Calculations on Ag4 S5 Ti1 [I4] with HSE yield a computed minimum vertical gap between the valence and conduction bands of 0.56 eV, a computed fundamental gap including spin–orbit effects of 0.41 eV and a computed minimum direct band gap with spin-orbit coupling of 0.56 eV. Calculations on Cl6 Mg1 Nd1 Tl1 [P-31c] with HSE (remark: 4f levels left out) yield a computed minimum vertical gap between the valence and conduction bands of 5.05 eV, a computed fundamental gap including spin–orbit effects of 4.99 eV and a computed minimum direct band gap with spin-orbit coupling of 5.01 eV. Calculations on BiCrWO6 [P42nm] with HSE yield a computed minimum vertical gap between the valence and conduction bands of 3.03 eV and a computed fundamental gap including spin–orbit effects of 2.71 eV. Calculations on Ag1 F9 K3 Na2 [C2/m] with HSE yield a computed minimum vertical gap between the valence and conduction bands of 0.38 eV.